formula & case & method & remark & average bond length d$_{av}$ of Ta [angstrom] & d$_{min}$ of Ta bonds [angstrom] & effective number of neighbours coordinating tantalum & greatest distance of any Ta atom from its ideal site [angstrom] & average bond length d$_{av}$ of Zn [angstrom] & d$_{min}$ of Zn bonds [angstrom] \\
\hline
TiO$_2$:Zn,Ta (rutile, 4 Zn_Ti + 8 Ta_Ti in 12 f.u.) & energetically most favorable arrangement found, stress-free cell (P42/mnm) & r2SCAN+rVV10 & not checked against measurements & 1.983 & 1.975 & 6 & 0.01 & 2.103 & 2.074 \\